DFT results

Q: What does Boltzmann equation in r2SCAN give for MnGe2O5 [Pnma, #62] (temperature: 300) (remark: without scattering by spins)?
A: The average κL at 300 K (BTE, r2SCAN) is 4.60 W m⁻¹ K⁻¹, the smallest principal value of the lattice thermal conductivity tensor at 300 K calculated with the r²SCAN functional is 1.96 W m⁻¹ K⁻¹ and the r2SCAN anisotropy ratio (max/min) of the lattice thermal conductivity κL at 300 K is 5.

Q: What does r2SCAN meta-GGA give for Mg2AuGa8 [P4/mmm, #123]?
A: The formation energy per atom is -0.05 eV per atom.

Q: What does r2SCAN meta-GGA give for BaMgCdBiSb [P2/m, #10]?
A: The modulus of elasticity in shear is 23 GPa and the Young's modulus of elasticity is 57 GPa.

Task: estimate the r2SCAN+rVV10 result for HfTaTe [P4/nmm, #129] (no spin).
Answer: average volume per atom 22.9 Å³/atom

Task: estimate the HSE06 hybrid DFT result for CdZn2WN4 [Pmn2_1, #31].
Answer: calculated smallest direct gap 3.43 eV

Task: estimate the r2SCAN+U result for MgV2O5 [Cmcm].
Answer: highest magnetic moment on any atom 0.70 μ_B, Js 0.00 T and energy by which FM order is favored over the best competing order -3 meV per magnetic atom

Task: estimate the DFT (PBEsol) result for MgAl3GeN5 [P2_1, #4].
Answer: average volume per atom 11.0 Å³/atom

Q: What does DFT (PBEsol) give for CsZnScS3 [Cmcm, #63]?
A: The band strength A of the most intense infrared absorption is 1053 km/mol per formula unit, the ΣI_IR/V (all modes) is 17.90 km/mol per Å³, the fraction of the total IR intensity in the strongest line is 41 % and the highest Γ-point phonon frequency without LO–TO splitting is 343 1/cm.

Task: estimate the r2SCAN+D4 result for a (01-12)-oriented surface of Al2C [R-3m, #166].
Answer: workfunction 3.59 eV

Task: estimate the DFT (PBEsol) result for Ti2CuAl5 [P4/mmm, #123].
Answer: modulus of elasticity in shear 86 GPa and Young's modulus of elasticity 209 GPa

Task: estimate the r2SCAN+rVV10 result for magnesium sesquicarbide [Pnnm, #58].
Answer: total magnetic moment per atom 0.00 μB per atom

Q: What does r2SCAN meta-GGA give for Pt2Ga2Al [P-3m1, #164]?
A: The bulk modulus B0 is 162 GPa.

As measured, KPt2S3 (phase not stated) has a density of 6.44 g/cm³ (288 K).
Q: What does r2SCAN+rVV10 give for KPt2S3 [R-3m, #166]?
A: The density ρ is 6.46 g/cm3, the E_compound − E_competing phases is -33 meV per atom and the cohesive energy is 4.51 eV per atom.

In experiments on WB (I41/amd), the density is 15.2 g/cm³ (298 K).
Q: What does DFT (PBEsol) give for α-tungsten monoboride [I4_1/amd, #141]?
A: The density ρ is 15.76 g/cm3, the E_compound − E_competing phases is -81 meV per atom and the density of states at the Fermi level is 0.30 per eV per atom.

Q: What does DFT (PBEsol) give for a (10-10)-oriented surface of HfNb3C4 [P-3m1, #164]?
A: The workfunction is 3.51 eV.

Q: What does r2SCAN meta-GGA give for Y3InRh4O12 [R3, #146]?
A: The density ρ is 6.92 g/cm3, the E_compound − E_competing phases is 74 meV per atom and the cohesive energy is 5.61 eV per atom.

Q: What does B3LYP give for LiMg2BTe4 [I-42m, #121] (remark: without LO-TO splitting)?
A: The highest phonon wavenumber at q = 0 (without LO–TO splitting) is 475 1/cm.

Q: What does Boltzmann equation in r2SCAN+U, with Sc's mass set to 88.9 give for hexagonal delafossite copper scandium oxide (temperature: 300, mass of: Sc, mass: 88.9)?
A: The coherence fraction κC/κL at 300 K (r2SCAN+U, BTE, one element's mass changed) is 0.49 %, the τ_4ph⁻¹/τ_tot⁻¹ of heat-carrying modes (300 K, BTE, r²SCAN+U, modified mass for one element) is 12.5 %, the κ-weighted median phonon MFP at 300 K with mass substitution on one element (Boltzmann transport, r2SCAN with Hubbard U) is 180.7 nm, the κL along a at 300 K (r2SCAN+U BTE, one element's mass changed) is 20.10 W m⁻¹ K⁻¹, the lattice thermal conductivity along the b axis at 300 K (BTE, r2SCAN+U) with the atomic mass of one element modified is 20.10 W m⁻¹ K⁻¹ and the c-axis lattice thermal conductivity at 300 K from the Boltzmann transport equation in r2SCAN+U with the atomic mass of one element modified is 33.98 W m⁻¹ K⁻¹.

Q: What does r2SCAN with independent particles and G0W0's gap, at 589 nm give for Sn23O44 [C2/m, #12]?
A: The optical birefringence at λ = 589 nm (provided ħω is below the direct bandgap) is 0.127 and the real part of the refractive index at 589 nm (provided the direct gap exceeds the photon energy) is 2.02.

Q: What does r2SCAN meta-GGA give for Co2Al4O9 [P-3, #147]?
A: The modulus of elasticity in shear is 166 GPa and the Young's modulus of elasticity is 411 GPa.

Q: What does r2SCAN+rVV10 give for Li2ThP2 [P-3m1, #164]?
A: The modulus of elasticity in shear is 43 GPa and the Young's modulus of elasticity is 105 GPa.

Task: estimate the DFT (PBEsol) result for CaMg5Ta2O2N6 [Pc, #7].
Answer: total magnetic moment per atom 0.00 μB per atom

Task: estimate the r2SCAN+rVV10 result for Pt3In2Sb [Cmcm, #63].
Answer: density ρ 12.86 g/cm3, E_compound − E_competing phases -17 meV per atom, cohesive energy 4.96 eV per atom and density of states at the Fermi level 0.37 per eV per atom

Q: What does Boltzmann equation in PET-OMat, on a structure that the potential relaxed and DFT didn't give for V15F32 [P-1, #2] (temperature: 300) (remark: without scattering by electrons or spins)?
A: The lattice thermal conductivity κb at 300 K from BTE calculations with an ML potential is 5.52 W m⁻¹ K⁻¹ and the lattice contribution to the c-axis thermal conductivity at 300 K from Boltzmann transport theory with a machine learning potential (MLP) is 5.26 W m⁻¹ K⁻¹.